Relaxed structures from a DFT study of CHCHCHC adsorbed on Ru/Si-terminated CsCl-type RuSi(110) precovered with 14.4 Si per nm²

They can include metastable forms and reference structures, such as a clean host or a free molecule. Learned potentials proposed many of the starting structures, and made any amorphous part.

A slab (C4H3Ru32Si46), relaxed in rev-vdW-DF2 with the first 32 atoms held:
85
Lattice="10.1525 0 0 -3.3842 9.5719 0 0 0 27.5" pbc="T T F"
Ru 0.846 1.196 6
Si 3.384 1.196 6
Ru 5.922 1.196 6
Si 8.46 1.196 6
Si 0 3.59 6
Ru 2.538 3.59 6
Si 5.076 3.59 6
Ru 7.614 3.59 6
Ru -0.846 5.982 6
Si 1.692 5.982 6
Ru 4.23 5.982 6
Si 6.768 5.982 6
Si -1.692 8.375 6
Ru 0.846 8.375 6
Si 3.384 8.375 6
Ru 5.922 8.375 6
Si 0 0 8.072
Ru 2.538 0 8.072
Si 5.076 0 8.072
Ru 7.614 0 8.072
Ru -0.846 2.393 8.072
Si 1.692 2.393 8.072
Ru 4.23 2.393 8.072
Si 6.768 2.393 8.072
Si -1.692 4.786 8.072
Ru 0.846 4.786 8.072
Si 3.384 4.786 8.072
Ru 5.922 4.786 8.072
Ru -2.538 7.179 8.072
Si 0 7.179 8.072
Ru 2.538 7.179 8.072
Si 5.076 7.179 8.072
Si 8.437 1.147 10.131
Ru 0.87 1.214 10.148
Si 3.406 1.215 10.125
Ru 7.608 3.584 10.115
Si 6.795 6.037 10.102
Si -1.667 8.43 10.146
Ru 0.83 8.394 10.114
Ru 5.926 8.39 10.136
Ru 5.897 1.2 10.18
Si -0.006 3.542 10.156
Ru 2.589 3.592 10.193
Si 5.091 3.614 10.176
Si 1.657 5.926 10.152
Ru -0.86 5.992 10.167
Ru 4.253 5.988 10.154
Si 3.35 8.316 10.17
Si 10.116 0.034 12.148
Si 6.78 2.344 12.079
Si -1.628 4.681 12.091
Si -0.085 7.294 12.148
Ru 2.691 0.195 12.247
Ru 9.155 2.219 12.202
Si 1.714 2.379 12.202
Ru 0.753 4.58 12.246
Ru 6.101 5.016 12.207
Ru 2.328 7.041 12.162
Si 5.066 7.161 12.222
Ru 4.121 9.362 12.246
Si 1.708 9.516 12.228
Si 3.418 4.875 12.271
Ru -2.483 7.42 12.282
Ru 4.4 2.701 12.49
Si 7.404 5.827 14.138
Si 6.109 3.631 14.169
Si -0.074 1.405 14.417
Si 7.843 2.07 14.407
Si 3.027 6.121 14.42
Si 0.879 6.952 14.393
Si -2.774 8.653 14.441
Si 6.402 0.234 14.496
Si 4.175 1.202 14.483
Si 1.122 3.395 14.516
Si -0.481 5.075 14.457
Si 4.432 7.967 14.541
Si -0.475 8.873 14.638
Si 3.482 3.598 14.748
C 5.049 4.258 15.555
C 6.072 7.819 15.568
C 6.509 6.337 15.805
C 5.34 5.435 16.161
H 5.949 8.385 16.51
H 7.281 6.329 16.598
H 4.618 5.887 16.86

A slab (C4H3Ru32Si46), relaxed in rev-vdW-DF2 with the first 32 atoms held:
85
Lattice="10.1525 0 0 -3.3842 9.5719 0 0 0 27.5" pbc="T T F"
Ru 0.846 1.196 6
Si 3.384 1.196 6
Ru 5.922 1.196 6
Si 8.46 1.196 6
Si 0 3.59 6
Ru 2.538 3.59 6
Si 5.076 3.59 6
Ru 7.614 3.59 6
Ru -0.846 5.982 6
Si 1.692 5.982 6
Ru 4.23 5.982 6
Si 6.768 5.982 6
Si -1.692 8.375 6
Ru 0.846 8.375 6
Si 3.384 8.375 6
Ru 5.922 8.375 6
Si 0 0 8.072
Ru 2.538 0 8.072
Si 5.076 0 8.072
Ru 7.614 0 8.072
Ru -0.846 2.393 8.072
Si 1.692 2.393 8.072
Ru 4.23 2.393 8.072
Si 6.768 2.393 8.072
Si -1.692 4.786 8.072
Ru 0.846 4.786 8.072
Si 3.384 4.786 8.072
Ru 5.922 4.786 8.072
Ru -2.538 7.179 8.072
Si 0 7.179 8.072
Ru 2.538 7.179 8.072
Si 5.076 7.179 8.072
Si 3.403 1.233 10.137
Ru 5.909 1.187 10.133
Si 5.083 3.605 10.124
Ru 7.615 3.58 10.126
Si 1.672 5.942 10.144
Ru 4.227 5.976 10.142
Si 6.773 5.997 10.079
Si 3.374 8.341 10.117
Ru 0.827 8.375 10.123
Ru 0.862 1.193 10.177
Si 8.448 1.157 10.168
Si -0.022 3.547 10.176
Ru 2.511 3.602 10.186
Ru -0.881 5.983 10.183
Si -1.688 8.4 10.165
Ru 5.958 8.369 10.157
Si 6.76 2.382 12.116
Si -0.008 7.186 12.079
Si 5.099 7.178 12.15
Ru 9.161 2.28 12.238
Si 1.687 2.384 12.241
Ru 4.343 2.522 12.24
Si 3.448 4.789 12.24
Si 8.452 4.769 12.193
Ru 6.038 4.968 12.178
Ru 2.405 7.054 12.168
Ru 4.128 9.395 12.176
Si 1.728 9.517 12.153
Si 0.003 0.071 12.273
Ru 2.673 0.136 12.255
Ru 0.724 4.681 12.35
Ru -2.456 7.431 12.413
Si 1.44 6.293 14.223
Si 3.956 0.757 14.311
Si 5.87 3.689 14.29
Si 7.093 5.798 14.3
Si -0.896 8.299 14.326
Si 6.329 0.264 14.407
Si 7.71 2.177 14.448
Si 4.377 8.043 14.404
Si -0.221 1.397 14.495
Si 1.091 3.428 14.523
Si -0.747 5.011 14.521
Si 3.651 5.812 14.477
Si 3.575 3.105 14.557
Si 6.699 8.331 14.684
C -0.08 6.763 15.155
C -1.999 8.604 15.889
H 1.314 0.076 16.23
C -0.39 6.89 16.593
C -1.404 7.723 16.927
H 0.132 6.281 17.337
H -1.726 7.839 17.966

A slab (C4H3Ru32Si46), relaxed in rev-vdW-DF2 with the first 32 atoms held:
85
Lattice="10.1525 0 0 -3.3842 9.5719 0 0 0 27.5" pbc="T T F"
Ru 0.846 1.196 6
Si 3.384 1.196 6
Ru 5.922 1.196 6
Si 8.46 1.196 6
Si 0 3.59 6
Ru 2.538 3.59 6
Si 5.076 3.59 6
Ru 7.614 3.59 6
Ru -0.846 5.982 6
Si 1.692 5.982 6
Ru 4.23 5.982 6
Si 6.768 5.982 6
Si -1.692 8.375 6
Ru 0.846 8.375 6
Si 3.384 8.375 6
Ru 5.922 8.375 6
Si 0 0 8.072
Ru 2.538 0 8.072
Si 5.076 0 8.072
Ru 7.614 0 8.072
Ru -0.846 2.393 8.072
Si 1.692 2.393 8.072
Ru 4.23 2.393 8.072
Si 6.768 2.393 8.072
Si -1.692 4.786 8.072
Ru 0.846 4.786 8.072
Si 3.384 4.786 8.072
Ru 5.922 4.786 8.072
Ru -2.538 7.179 8.072
Si 0 7.179 8.072
Ru 2.538 7.179 8.072
Si 5.076 7.179 8.072
Ru 0.831 1.203 10.129
Si 3.412 1.233 10.14
Si -0.023 3.54 10.15
Ru 2.548 3.585 10.118
Si 5.099 3.624 10.142
Ru 7.609 3.582 10.121
Si 6.803 6.023 10.133
Ru 0.841 8.356 10.115
Ru 5.936 8.367 10.136
Si 8.429 1.141 10.168
Ru 5.906 1.187 10.163
Si 1.652 5.931 10.171
Ru -0.866 5.988 10.173
Ru 4.223 5.983 10.152
Si 3.358 8.325 10.162
Si -1.672 8.404 10.157
Ru 2.68 0.196 12.149
Si 6.728 2.425 12.149
Si 0.07 0.066 12.209
Ru 9.149 2.247 12.21
Si 1.693 2.367 12.187
Ru 4.307 2.599 12.245
Ru 0.779 4.58 12.198
Si -1.64 4.731 12.176
Si 3.407 4.827 12.214
Ru 6.048 4.948 12.196
Ru 2.358 7.034 12.215
Si 5.074 7.157 12.192
Si -0.072 7.274 12.21
Ru 4.147 9.374 12.216
Si 1.735 9.469 12.18
Ru -2.491 7.391 12.302
Si 4.045 0.966 14.166
Si 7.505 5.841 14.252
Si 6.407 0.293 14.427
Si -0.179 1.371 14.44
Si 7.757 2.203 14.43
Si -0.339 5.081 14.413
Si 3.273 6.125 14.432
Si 1.194 3.307 14.483
Si 3.713 3.555 14.51
Si 6.095 3.956 14.466
Si 1.068 6.955 14.467
Si 4.591 8.118 14.511
Si 7.011 8.41 14.517
Si -0.009 8.794 15.572
C -1.857 8.504 15.85
C -2.017 8.478 17.208
C 0.356 8.869 17.4
H 7.161 8.333 17.692
H 1.302 9.014 17.922
C -0.824 8.659 18.042
H -0.918 8.623 19.132

A slab (C4H3Ru32Si46), relaxed in rev-vdW-DF2 with the first 32 atoms held:
85
Lattice="10.1525 0 0 -3.3842 9.5719 0 0 0 27.5" pbc="T T F"
Ru 0.846 1.196 6
Si 3.384 1.196 6
Ru 5.922 1.196 6
Si 8.46 1.196 6
Si 0 3.59 6
Ru 2.538 3.59 6
Si 5.076 3.59 6
Ru 7.614 3.59 6
Ru -0.846 5.982 6
Si 1.692 5.982 6
Ru 4.23 5.982 6
Si 6.768 5.982 6
Si -1.692 8.375 6
Ru 0.846 8.375 6
Si 3.384 8.375 6
Ru 5.922 8.375 6
Si 0 0 8.072
Ru 2.538 0 8.072
Si 5.076 0 8.072
Ru 7.614 0 8.072
Ru -0.846 2.393 8.072
Si 1.692 2.393 8.072
Ru 4.23 2.393 8.072
Si 6.768 2.393 8.072
Si -1.692 4.786 8.072
Ru 0.846 4.786 8.072
Si 3.384 4.786 8.072
Ru 5.922 4.786 8.072
Ru -2.538 7.179 8.072
Si 0 7.179 8.072
Ru 2.538 7.179 8.072
Si 5.076 7.179 8.072
Ru 2.555 3.59 10.13
Si 5.104 3.635 10.141
Ru 7.611 3.586 10.119
Si 1.658 5.934 10.146
Ru 4.242 5.99 10.148
Si -1.671 8.401 10.125
Ru 0.83 8.376 10.126
Ru 5.923 8.393 10.123
Ru 0.883 1.187 10.167
Si 3.406 1.237 10.154
Ru 5.895 1.212 10.182
Si 8.424 1.151 10.171
Si -0.017 3.536 10.158
Ru -0.85 5.971 10.154
Si 6.806 6.029 10.161
Si 3.373 8.341 10.154
Si 0.033 0.047 12.224
Ru 9.164 2.258 12.194
Si 1.712 2.371 12.229
Si 6.718 2.476 12.168
Ru 0.774 4.593 12.211
Si -1.652 4.733 12.169
Si 3.347 4.831 12.166
Ru 6.051 4.924 12.228
Ru 2.38 7.036 12.194
Si -0.037 7.189 12.184
Si 5.094 7.161 12.171
Ru -2.46 7.381 12.213
Ru 4.153 9.389 12.233
Si 1.749 9.457 12.156
Ru 2.722 0.146 12.287
Ru 4.264 2.638 12.297
Si 4.154 1.18 14.149
Si 7.573 5.933 14.295
Si 3.363 6.263 14.347
Si 7.798 2.12 14.396
Si -0.315 5.21 14.404
Si 6.402 0.252 14.482
Si -0.127 1.364 14.469
Si 4.027 3.893 14.498
Si 1.11 7.088 14.483
Si 4.689 8.191 14.481
Si 7.131 8.313 14.527
Si 1.057 3.366 14.554
Si 6.356 4.023 14.634
Si -0.689 8.763 14.666
C 3.127 0.701 15.576
C 2.57 3.617 15.779
H 2.417 4.636 16.173
C 2.682 1.306 16.76
C 2.495 2.661 16.884
H 2.395 0.666 17.604
H 2.156 3.057 17.846

A slab (Ru32Si46), relaxed in rev-vdW-DF2 with the first 32 atoms held:
78
Lattice="10.1525 0 0 -3.3842 9.5719 0 0 0 27.5" pbc="T T F"
Ru 0.846 1.196 6
Si 3.384 1.196 6
Ru 5.922 1.196 6
Si 8.46 1.196 6
Si 0 3.59 6
Ru 2.538 3.59 6
Si 5.076 3.59 6
Ru 7.614 3.59 6
Ru -0.846 5.982 6
Si 1.692 5.982 6
Ru 4.23 5.982 6
Si 6.768 5.982 6
Si -1.692 8.375 6
Ru 0.846 8.375 6
Si 3.384 8.375 6
Ru 5.922 8.375 6
Si 0 0 8.072
Ru 2.538 0 8.072
Si 5.076 0 8.072
Ru 7.614 0 8.072
Ru -0.846 2.393 8.072
Si 1.692 2.393 8.072
Ru 4.23 2.393 8.072
Si 6.768 2.393 8.072
Si -1.692 4.786 8.072
Ru 0.846 4.786 8.072
Si 3.384 4.786 8.072
Ru 5.922 4.786 8.072
Ru -2.538 7.179 8.072
Si 0 7.179 8.072
Ru 2.538 7.179 8.072
Si 5.076 7.179 8.072
Si 3.411 1.227 10.133
Ru 2.536 3.591 10.142
Si 5.085 3.613 10.133
Ru 7.606 3.585 10.124
Si 6.795 6.013 10.134
Si -1.683 8.398 10.133
Ru 0.838 8.371 10.124
Ru 5.92 8.377 10.142
Ru 0.846 1.192 10.152
Ru 5.913 1.188 10.153
Si 8.438 1.15 10.169
Si -0.023 3.545 10.165
Si 1.669 5.936 10.169
Ru -0.855 5.974 10.153
Ru 4.23 5.978 10.152
Si 3.362 8.331 10.165
Si 6.729 2.431 12.128
Si -0.038 7.216 12.127
Si 0.031 0.016 12.236
Ru 2.614 0.114 12.206
Ru 9.145 2.259 12.216
Si 1.714 2.364 12.167
Ru 4.293 2.515 12.229
Ru 0.759 4.611 12.23
Si -1.671 4.742 12.172
Si 3.415 4.802 12.235
Ru 5.998 4.899 12.207
Ru 2.376 7.044 12.216
Si 5.099 7.15 12.167
Ru -2.474 7.301 12.23
Ru 4.143 9.397 12.23
Si 1.713 9.528 12.172
Si 3.98 0.903 14.287
Si 7.366 5.688 14.288
Si 7.692 1.969 14.38
Si 1.095 3.143 14.432
Si 6.003 3.715 14.404
Si 0.925 6.758 14.38
Si 4.478 7.93 14.431
Si -0.769 8.5 14.4
Si 6.289 0.093 14.461
Si -0.222 1.186 14.465
Si 3.618 3.349 14.526
Si -0.476 4.881 14.461
Si 3.164 5.973 14.464
Si 7.001 8.131 14.527
